With r²SCAN+rVV10, we obtain for CF/monolayer MoS2, freestanding (non-dissociative adsorption, θ = 0.72 nm⁻²) (remark: not checked against measurements) an adsorption energy, negative when adsorption is favourable of -0.62 eV.
Calculations on Rh(acac)3 adsorbed on Rh(111) precovered with 3.8 NH per nm² (1.57 nm² cell, acac: acetylacetonate) with optB88-vdW//rev-vdW-DF2 (remark: the same calculation in rev-vdW-DF2 missed its lab check on clean surfaces) yield a surface binding energy of the adsorbate, Eb (negative if bound) of -1.55 eV and a shift in adsorption energy vs. the clean surface (positive if weaker) of 0.97 eV.
Calculations on NHNH adsorbed on Ru(0001) precovered with 11.8 O per nm² (1.02 nm² cell) with rev-vdW-DF2 (remark: this method missed its lab check on clean surfaces) yield a surface binding energy of the adsorbate, Eb (negative if bound) of -1.43 eV and a shift in adsorption energy vs. the clean surface (positive if weaker) of 1.19 eV.
Calculations on atomic O adsorbed on amorphous InGaZnO4 with 6.9 OH per nm² (coverage 0.86 per nm²) with rev-vdW-DF2//r²SCAN+rVV10 (remark: not checked against measurements; one small patch, and a learned potential made the glass; the surface is metastable, as it has a lower form; a bond of the surface opens) yield an adsorption energy, negative when adsorption is favourable of -2.62 eV and an adsorption energy referenced to half a gas-phase O2 molecule of 0.46 eV.